HSE06 with spin–orbit coupling run on GaAs0.5P0.5/In0.1875Ga0.8125As0.8125P0.1875 on GaAs0.5P0.5(001) finished: conduction band lineup (second layer measured from the first layer) = -0.389 eV, valence band lineup (first layer measured from the second layer) = -0.299 eV, theoretical band gap of the first layer = 2.00 eV, theoretical band gap of the second layer = 1.32 eV